KSnAs (space group P3m1); vdW-DF; electron effective mass m*: 0.19 m_e
MoPt2Au2 (space group P-3m1), +2% uniaxial strain along [1-100], other dimensions held; DFT-PBEsol; minimum optical phonon frequency ω_min at the Γ point (imaginary modes negative): 30.71 1/cm
Zn4STe3 (space group Amm2); DFT-PBEsol; formation energy: -0.46 eV atom⁻¹
AgAlO2 (space group P63/mmc); DFT-PBEsol; mean κ_lat (T = 300 K): 42.55 W m⁻¹ K⁻¹; κph(300 K) perpendicular to the c axis: 46.60 W m⁻¹ K⁻¹; κph ∥ c at room temperature: 34.47 W m⁻¹ K⁻¹; average κL at room temperature (isotopically pure): 43.10 W m⁻¹ K⁻¹
Cd2HgZnTe4 (space group Pm); DFT-r2SCAN; crystal density: 6.194 g cm⁻³; avg. NN distance rNN: 2.747 angstrom; unit-cell parameter a: 7.902 angstrom; lattice constant b: 4.555 angstrom; lattice parameter c: 7.910 angstrom; angle β between the conventional lattice vectors a and c: 109.5 deg
MgScCu4 (space group F-43m), uniaxial strain ε = +2% along [111]; DFT-PBEsol; volume per atom: 14.2 Å³ per atom
Be3Cd3SeTe5 (space group P3m1); DFT-PBEsol; bulk modulus K: 48 GPa
La2RhNiB2N2 (space group P-4m2); PBEsol+DMFT; computed bandgap energy: 0.00 eV